gaseous AlHPh (name: hydrido(phenyl)aluminium) was studied in binary-encounter-Bethe (BEB) theory on Hartree-Fock orbitals with an ωB97M-V threshold (remark: this method missed its lab check), where its total electron-impact ionization cross section at the peak equals 16.4 Å².
Within binary-encounter-Bethe (BEB) theory on Hartree-Fock orbitals with an ωB97M-V threshold, gaseous Mg(EtCp)(NH2) (name: amido(ethylcyclopentadienyl)magnesium) (remark: this method missed its lab check) is found to have a total electron-impact ionization cross section at the peak of 21.0 Å².
Within binary-encounter-Bethe (BEB) theory on Hartree-Fock orbitals with an ωB97M-V threshold, gaseous Sn(hmds)2 (name: bis(bis(trimethylsilyl)amido)tin) (remark: this method missed its lab check) is found to have a total electron-impact ionization cross section at the peak of 53.8 Å².
Within binary-encounter-Bethe (BEB) theory on G0W0 levels//ωB97X-D3(BJ), gaseous Pb(OH) (name: hydroxolead) (remark: this method missed its lab check; too low, as an outer core shell is left out) is found to have a total electron-impact ionization cross section at the peak of 6.91 Å².
gaseous CH2BrI (name: bromoiodomethane) was studied in binary-encounter-Bethe (BEB) theory on Hartree-Fock orbitals with an ωB97M-V threshold (remark: this method missed its lab check), where its total electron-impact ionization cross section at the peak equals 11.7 Å².
gaseous toluene was studied in binary-encounter-Bethe (BEB) theory on G0W0 levels//ωB97X-D3(BJ) (remark: this method missed its lab check), where its total electron-impact ionization cross section at the peak equals 17.3 Å².
gaseous POI2 (name: diiodooxophosphorus) was studied in binary-encounter-Bethe (BEB) theory on G0W0 levels//ωB97X-D3(BJ) (remark: this method missed its lab check), where its total electron-impact ionization cross section at the peak equals 15.1 Å².
Within binary-encounter-Bethe (BEB) theory on G0W0 levels//ωB97X-D3(BJ), gaseous ReO2F (name: fluorodioxorhenium) (remark: not checked against measurements) is found to have a total electron-impact ionization cross section at the peak of 8.64 Å² and an incident electron energy at maximum ionization cross section of 96 eV.
Within binary-encounter-Bethe (BEB) theory on Hartree-Fock orbitals with an ωB97M-V threshold, gaseous Bi(vinyl)2 (name: divinylbismuth) (remark: this method missed its lab check) is found to have a total electron-impact ionization cross section at the peak of 14.7 Å².
gaseous Rh(MeCp)2 (name: bis(methylcyclopentadienyl)rhodium) was studied in binary-encounter-Bethe (BEB) theory on G0W0 levels//ωB97X-D3(BJ) (remark: not checked against measurements), where its total electron-impact ionization cross section at the peak equals 39.1 Å² and its incident electron energy at maximum ionization cross section equals 70 eV.
Within binary-encounter-Bethe (BEB) theory on G0W0 levels//ωB97X-D3(BJ), gaseous RuS3 (name: ruthenium trisulfide) (remark: not checked against measurements) is found to have a total electron-impact ionization cross section at the peak of 16.9 Å² and an incident electron energy at maximum ionization cross section of 64 eV.
Within binary-encounter-Bethe (BEB) theory on Hartree-Fock orbitals with an ωB97M-V threshold, gaseous GaHFCl (name: chlorofluorohydridogallium) (remark: this method missed its lab check) is found to have a total electron-impact ionization cross section at the peak of 6.83 Å².